DFT results

1. C6H6Br2 in P3221: r²SCAN + spin-orbit coupling Eg (r2SCAN+SOC) 2.17 eV
2. LaSiTe3 in P21/c: r²SCAN + spin-orbit coupling Eg (r2SCAN+SOC) 1.48 eV